{"compound": "chopinite magnesium orthophosphate", "method": "r2SCAN meta-GGA", "field gradient Vzz (P) [×10²¹ V/m²]": 2.59, "field gradient's asymmetry (P)": 0.11}
{"compound": "VWO4", "space_group": "Pbcn", "method": "r2SCAN+U", "field gradient Vzz (V) [×10²¹ V/m²]": -5.44, "field gradient's asymmetry (V)": 0.82, "quadrupole coupling size (V) [MHz]": 6.84, "highest NQR line (V) [MHz]": 1.36, "field gradient Vzz (W) [×10²¹ V/m²]": 14.1, "field gradient's asymmetry (W)": 0.69}
{"compound": "ScZr2Ru3", "space_group": "P-3m1", "method": "r2SCAN meta-GGA", "field gradient Vzz (Sc) [×10²¹ V/m²]": 0.05, "field gradient's asymmetry (Sc)": 0.00, "quadrupole coupling size (Sc) [MHz]": 0.268, "highest NQR line (Sc) [MHz]": 0.057}
{"compound": "Sr8Ag2N", "space_group": "C2/m", "method": "r2SCAN+rVV10", "nearest neighbours (Sr–N) [Å]": 2.56, "nearest neighbours (Ag–Ag) [Å]": 2.86, "nearest neighbours (Sr–Ag) [Å]": 3.15}
{"compound": "SrLa4Sb5", "space_group": "Immm", "method": "r2SCAN+rVV10", "states at the Fermi level per eV per atom of its element (Sr 4d)": 0.22, "states at the Fermi level per eV per atom of its element (La 5d)": 0.18, "states at the Fermi level per eV per atom of its element (La 4f)": 0.099, "states at the Fermi level per eV per atom of its element (Sb 5s)": 0.003, "states at the Fermi level per eV per atom of its element (Sb 5p)": 0.70}
{"compound": "La2MgIrO6", "space_group": "R-3", "method": "r2SCAN meta-GGA", "electrons per atom (filled shells, O 2p)": 4.9, "band centre from the Fermi level (filled shells, O 2p) [eV]": -3.96}
{"compound": "Fe2NiIr5", "space_group": "I4/mmm", "method": "r2SCAN meta-GGA", "nearest neighbours (Fe–Ir) [Å]": 2.65, "nearest neighbours (Ir–Ir) [Å]": 2.65, "nearest neighbours (Ni–Ir) [Å]": 2.65}
{"compound": "C12H8N2O4S3", "space_group": "P2_12_12", "method": "r2SCAN+rVV10", "mean Bader basin volume (C) [Å³]": 10.4, "mean Bader basin volume (H) [Å³]": 6.0, "mean Bader basin volume (O) [Å³]": 15.7, "mean Bader basin volume (N) [Å³]": 7.2, "mean Bader basin volume (S) [Å³]": 23.4}